Calculated properties

According to r²SCAN, an O atom (bonded to 2 In, 1 Ga and 1 Zn; 2.76 Å from the defect) at interstitial H (charge -1; as H on metal; nearest metals In at 1.8 Å, In at 2.3 Å, Zn at 2.4 Å, Zn at 3.0 Å and Zn at 3.1 Å) in amorphous In-Ga-Zn-O (In:Ga:Zn = 2:1:1) (remark: not checked against measurements; a learned potential made the glass; usually not the lowest form at this charge; without the cell's charged background, about 0.2 eV higher per unit of positive charge; with the core hole its sign may differ) has an O 1s binding energy shift without final-state effects, relative to the O average in the defect-free film of 0.12 eV and a ΔEB(O 1s, initial state) with respect to the same site in the defect-free cell of -0.27 eV.

According to r²SCAN, an O atom (bonded to 1 Ga and 2 Zn; 3.96 Å from the defect) at an O vacancy holding one H (charge +1; as H on metal; the missing O was bonded to 2 In and 2 Zn; nearest metals In at 2.0 Å, Zn at 2.2 Å, Zn at 2.2 Å, In at 2.6 Å and Zn at 3.2 Å) in amorphous InGaZnO₄ (a-InGaZnO₄) (remark: not checked against measurements; a learned potential made the glass; without the cell's charged background, about 0.2 eV higher per unit of positive charge; with the core hole its sign may differ) has an O 1s binding energy shift without final-state effects, relative to the O average in the defect-free film of -0.37 eV and a ΔEB(O 1s, initial state) with respect to the same site in the defect-free cell of -0.03 eV.

At the r²SCAN level, an O atom (bonded to 1 Ga and 3 Zn; 3.73 Å from the defect) at an O vacancy (charge +2; the missing O was bonded to 1 Ga and 3 Zn; nearest metals Zn at 2.1 Å, Ga at 2.3 Å, Zn at 2.5 Å, Zn at 2.6 Å and Zn at 3.1 Å) in amorphous In-Ga-Zn-O (In:Ga:Zn = 1:3:6) (remark: not checked against measurements; a learned potential made the glass; includes a lasting rearrangement of the glass; without the cell's charged background, about 0.2 eV higher per unit of positive charge; with the core hole its sign may differ) shows an O 1s binding energy shift without final-state effects, relative to the O average in the defect-free film of -0.33 eV and a ΔEB(O 1s, initial state) with respect to the same site in the defect-free cell of 0.13 eV.

At the r²SCAN level, an O atom (bonded to 2 In and 1 Ga; to 2 In, 1 Ga and 1 Zn without the defect; 3.13 Å from the defect) at an O vacancy (charge +2; the missing O was bonded to 3 In; nearest metals In at 2.4 Å, In at 2.6 Å, In at 2.9 Å, In at 2.9 Å and Zn at 3.2 Å) in amorphous In-Ga-Zn-O (In:Ga:Zn = 10:1:1) (remark: not checked against measurements; a learned potential made the glass; without the cell's charged background, about 0.2 eV higher per unit of positive charge; with the core hole its sign may differ) shows an O 1s binding energy shift without final-state effects, relative to the O average in the defect-free film of -0.07 eV and a ΔEB(O 1s, initial state) with respect to the same site in the defect-free cell of 0.16 eV.

According to r²SCAN, an O atom (bonded to 3 Ga; 2.68 Å from the defect) at an O vacancy (charge +2; the missing O was bonded to 3 Ga; nearest metals Ga at 2.4 Å, Ga at 2.5 Å, Ga at 2.6 Å, Ga at 3.5 Å and Ga at 3.5 Å) in amorphous Ga2O3 (remark: not checked against measurements; a learned potential made the glass; includes a lasting rearrangement of the glass; without the cell's charged background, about 0.2 eV higher per unit of positive charge; with the core hole its sign may differ) has an O 1s binding energy shift without final-state effects, relative to the O average in the defect-free film of 0.20 eV and a ΔEB(O 1s, initial state) with respect to the same site in the defect-free cell of 0.17 eV.

At the r²SCAN level, an O atom (bonded to 2 In and 2 Zn; 3.27 Å from the defect) at interstitial H (charge -1; as a hydroxyl; nearest metals Zn at 2.2 Å, In at 2.5 Å, In at 2.7 Å, Ga at 3.3 Å and Ga at 3.3 Å) in amorphous In-Ga-Zn-O (In:Ga:Zn = 3:1:2) (remark: not checked against measurements; a learned potential made the glass; the structure isn't a minimum in HSE06; it may ionize in a larger cell; metals trap two of the electrons, and in HSE06 such forms are almost never as stable as charge +1; includes a lasting rearrangement of the glass; without the cell's charged background, about 0.2 eV higher per unit of positive charge; with the core hole its sign may differ) shows an O 1s binding energy shift without final-state effects, relative to the O average in the defect-free film of 0.17 eV and a ΔEB(O 1s, initial state) with respect to the same site in the defect-free cell of 0.03 eV.

According to r²SCAN, an O atom (bonded to 3 In and 1 Zn; 3.65 Å from the defect) at an O vacancy (charge +2; the missing O was bonded to 4 In; nearest metals In at 2.1 Å, In at 2.3 Å, In at 2.6 Å, In at 2.7 Å and Zn at 3.0 Å) in amorphous In-Zn-O with In:Zn = 1:1 (remark: not checked against measurements; a learned potential made the glass; includes a lasting rearrangement of the glass; without the cell's charged background, about 0.2 eV higher per unit of positive charge; with the core hole its sign may differ) has an O 1s binding energy shift without final-state effects, relative to the O average in the defect-free film of 0.13 eV and a ΔEB(O 1s, initial state) with respect to the same site in the defect-free cell of 0.07 eV.

According to r²SCAN, an O atom (bonded to 1 In and 3 Zn; 3.96 Å from the defect) at interstitial H (charge -1; as a hydroxyl; nearest metals Zn at 2.5 Å, In at 2.5 Å, Zn at 2.6 Å, Zn at 2.6 Å and In at 2.7 Å) in amorphous In-Ga-Zn-O (In:Ga:Zn = 1:1:4) (remark: not checked against measurements; a learned potential made the glass; it may ionize in a larger cell; metals trap two of the electrons, and in HSE06 such forms are almost never as stable as charge +1; includes a lasting rearrangement of the glass; without the cell's charged background, about 0.2 eV higher per unit of positive charge; with the core hole its sign may differ) has an O 1s binding energy shift without final-state effects, relative to the O average in the defect-free film of 0.43 eV and a ΔEB(O 1s, initial state) with respect to the same site in the defect-free cell of 0.16 eV.

According to r²SCAN, an O atom (bonded to 2 In, 1 Ga and 1 Zn; 2.77 Å from the defect) at interstitial H (charge -1; as H on metal; nearest metals In at 1.7 Å, Ga at 2.5 Å, Ga at 2.6 Å, Zn at 3.2 Å and Ga at 3.3 Å) in amorphous In-Ga-Zn oxide (In:Ga:Zn = 2:2:1) (remark: not checked against measurements; a learned potential made the glass; usually not the lowest form at this charge; includes a lasting rearrangement of the glass; without the cell's charged background, about 0.2 eV higher per unit of positive charge; with the core hole its sign may differ) has an O 1s binding energy shift without final-state effects, relative to the O average in the defect-free film of -0.26 eV and a ΔEB(O 1s, initial state) with respect to the same site in the defect-free cell of -0.09 eV.

According to r²SCAN, an O atom (bonded to 3 In; 3.57 Å from the defect) at an O vacancy holding two H (charge +2; as one H on metal and a hydroxyl; the missing O was bonded to 2 In, 1 Ga and 1 Zn; nearest metals Ga at 1.9 Å, Zn at 2.4 Å, In at 2.7 Å, In at 3.0 Å and In at 3.7 Å) in amorphous In-Ga-Zn-O (In:Ga:Zn = 3:2:1) (remark: not checked against measurements; a learned potential made the glass; without the cell's charged background, about 0.2 eV higher per unit of positive charge; with the core hole its sign may differ) has an O 1s binding energy shift without final-state effects, relative to the O average in the defect-free film of -0.40 eV and a ΔEB(O 1s, initial state) with respect to the same site in the defect-free cell of 0.26 eV.

At the r²SCAN level, an O atom (bonded to 3 Ga; 3.73 Å from the defect) at an O vacancy (charge +2; the missing O was bonded to 1 In and 2 Ga; nearest metals Ga at 2.2 Å, In at 2.3 Å, Ga at 2.4 Å, Ga at 3.4 Å and Zn at 3.5 Å) in amorphous In-Ga-Zn-O (In:Ga:Zn = 2:3:1) (remark: not checked against measurements; a learned potential made the glass; without the cell's charged background, about 0.2 eV higher per unit of positive charge; with the core hole its sign may differ) shows an O 1s binding energy shift without final-state effects, relative to the O average in the defect-free film of -0.74 eV and a ΔEB(O 1s, initial state) with respect to the same site in the defect-free cell of 0.10 eV.

According to r²SCAN, an O atom (bonded to 1 In, 1 Ga and 1 Zn; 2.84 Å from the defect) at interstitial H (charge +1; as a hydroxyl; nearest metals Zn at 2.4 Å, Zn at 2.5 Å, In at 2.6 Å, Zn at 2.7 Å and Zn at 3.0 Å) in amorphous In-Ga-Zn-O (In:Ga:Zn = 1:3:2) (remark: not checked against measurements; a learned potential made the glass; without the cell's charged background, about 0.2 eV higher per unit of positive charge; with the core hole its sign may differ) has an O 1s binding energy shift without final-state effects, relative to the O average in the defect-free film of -0.24 eV and a ΔEB(O 1s, initial state) with respect to the same site in the defect-free cell of 0.13 eV.

At the r²SCAN level, an O atom (bonded to 2 In and 2 Zn; 3.14 Å from the defect) at an O vacancy holding two H (charge 0; as two H on metals; the missing O was bonded to 3 In; nearest metals In at 1.9 Å, In at 2.2 Å, In at 2.3 Å, Zn at 2.9 Å and Zn at 3.2 Å) in amorphous In-Ga-Zn-O (In:Ga:Zn = 4:2:3) (remark: not checked against measurements; a learned potential made the glass; with the core hole its sign may differ) shows an O 1s binding energy shift without final-state effects, relative to the O average in the defect-free film of -0.12 eV and a ΔEB(O 1s, initial state) with respect to the same site in the defect-free cell of -0.07 eV.

According to r²SCAN, an O atom (bonded to 1 In and 3 Zn; 3.86 Å from the defect) at interstitial H (charge +1; as a hydroxyl; nearest metals In at 2.5 Å, In at 2.7 Å, In at 2.7 Å, Zn at 2.8 Å and Zn at 3.0 Å) in amorphous In-Ga-Zn oxide (In:Ga:Zn = 5:1:6) (remark: not checked against measurements; a learned potential made the glass; without the cell's charged background, about 0.2 eV higher per unit of positive charge; with the core hole its sign may differ) has an O 1s binding energy shift without final-state effects, relative to the O average in the defect-free film of -0.30 eV and a ΔEB(O 1s, initial state) with respect to the same site in the defect-free cell of -0.04 eV.

According to r²SCAN, an O atom (bonded to 2 In and 2 Zn; 3.03 Å from the defect) at an O vacancy (charge 0; the missing O was bonded to 2 In and 2 Zn; nearest metals Zn at 1.7 Å, In at 1.8 Å, In at 2.1 Å, Zn at 2.9 Å and Zn at 3.5 Å) in amorphous In-Zn-O with In:Zn = 1:2 (remark: not checked against measurements; a learned potential made the glass; it may ionize in a larger cell; with the core hole its sign may differ) has an O 1s binding energy shift without final-state effects, relative to the O average in the defect-free film of 0.22 eV and a ΔEB(O 1s, initial state) with respect to the same site in the defect-free cell of 0.15 eV.

At the r²SCAN level, an O atom (neighbours In at 2.11 Å (which has 5 O), In at 2.12 Å (5 O), In at 2.13 Å (6 O), Zn at 2.15 Å (4 O); 2.58 Å from the defect) at an O vacancy holding one H (charge +1; as H on metal; the missing O was bonded to 3 In and 1 Zn; nearest metals Zn at 1.9 Å, In at 2.1 Å, In at 2.2 Å, In at 2.4 Å and In at 3.6 Å) in amorphous In-Ga-Zn-O (In:Ga:Zn = 4:1:1) (remark: not checked against measurements; a learned potential made the glass; without the cell's charged background, about 0.2 eV higher per unit of positive charge; with the core hole its sign may differ) shows an O 1s binding energy shift without final-state effects, relative to the O average in the defect-free film of 0.61 eV and a ΔEB(O 1s, initial state) with respect to the same site in the defect-free cell of 0.43 eV.

At the r²SCAN level, an O atom (bonded to 2 In and 2 Zn; 3.71 Å from the defect) at interstitial H (charge +1; as a hydroxyl; nearest metals Ga at 2.3 Å, Ga at 2.5 Å, Zn at 2.7 Å, Ga at 3.3 Å and In at 3.3 Å) in amorphous In-Ga-Zn-O (In:Ga:Zn = 2:1:2) (remark: not checked against measurements; a learned potential made the glass; includes a lasting rearrangement of the glass; without the cell's charged background, about 0.2 eV higher per unit of positive charge; with the core hole its sign may differ) shows an O 1s binding energy shift without final-state effects, relative to the O average in the defect-free film of 0.46 eV and a ΔEB(O 1s, initial state) with respect to the same site in the defect-free cell of -0.01 eV.

According to r²SCAN, an O atom (bonded to 1 In and 2 Ga; 2.61 Å from the defect) at an O vacancy (charge 0; the missing O was bonded to 3 Ga; nearest metals Ga at 1.5 Å, Ga at 1.8 Å, Ga at 2.1 Å, Ga at 3.2 Å and Ga at 3.5 Å) in amorphous In-Ga oxide (In:Ga = 1:5) (remark: not checked against measurements; a learned potential made the glass; with the core hole its sign may differ) has an O 1s binding energy shift without final-state effects, relative to the O average in the defect-free film of -0.15 eV and a ΔEB(O 1s, initial state) with respect to the same site in the defect-free cell of 0.10 eV.